## Mg3Nb2O8 [C2/m], -2% uniaxial strain along [100]
GGA-PBEsol results
volume: 12 Å³ per atom

## TiRu [Imma]
r²SCAN results
density of states within about 0.2 eV of the Fermi level: 0.723 states/eV per atom
mean Fermi velocity: 4.087 10⁵ m/s

## MgYNi4 [F-43m]
GGA-PBEsol results
energy of formation: -0.4 eV per atom

## ordered AlAs0.75Sb0.25 [R3m], +1% uniaxial strain along [0001]
LAK results
hole mass (harmonic mean over directions): 0.280 m_e
energy relative to the unstrained cell: 1.023 meV/atom
uniaxial stress, positive in tension: 1.300 GPa